DFT results

| crystal | symmetry | case | method | remark | result |
|---|---|---|---|---|---|
| WSi | P4/nmm | (110) surface | GGA-PBE | - | surface energy γ 2.34 J m⁻² |
| Si:Ga (N_Ga = 10^19.3 cm⁻³, T_growth = 1200 °C) | - | - | VASP (PBEsol with hybrid band edges) | in holes, at the solubility limit | log10 of the doping limit in cm⁻³ 20.04 |